Task: estimate the hybrid DFT (HSE06) result for rhombohedral Ag2TiBr6 in R-3 (remark: doubtful: it includes the strain energy of another functional's geometry).
Answer: formation energy -1.0 eV/atom

Q: What does optB86b-vdW give for tetragonal Fe4Ir2GaSn in P-4m2 (remark: doubtful: it includes the strain energy of another functional's geometry)?
A: The formation energy is -0.1 eV/atom.

Q: What does hybrid DFT (HSE06) give for orthorhombic NiPdIn2 in Pmm2 (remark: doubtful: it includes the strain energy of another functional's geometry)?
A: The formation energy is -0.4 eV/atom.

Q: What does optPBE-vdW give for monoclinic MnBSn in P21/m (remark: doubtful: it includes the strain energy of another functional's geometry)?
A: The formation energy is 0.3 eV/atom.